Computed values

Zn5STe4 (space group R3m) | DD-r2SCANH | theoretical min. direct gap 1.683 eV
Li2BaGeSe2S2 (space group Fmm2) | GW (G₀W₀@PBEsol) | theoretical min. direct gap 3.151 eV
CaIn2SnO6 (space group R3), at 6 GPa | HISS | theoretical min. direct gap 4.800 eV
pyrite-type PtN2, ε_biax = +1.6% in the (001) plane | GW (G₀W₀@r2SCAN) | theoretical min. direct gap 1.982 eV
Sr3Ga3Ge2SbO14 (space group P321) | DD-r2SCANH+SOC | theoretical min. direct gap 6.877 eV
cinnabar-phase CdTe | mBJ | theoretical min. direct gap 1.099 eV [experiment: CdTe (F-43m): band gap 1.5 eV (bulk)]
magnesium zinc selenide MgZn3Se4 (space group P-4m2) | r2SCAN+D3(BJ) | theoretical min. direct gap 2.147 eV
Al2BP3 (space group Imm2) | ωB97X | theoretical min. direct gap 6.802 eV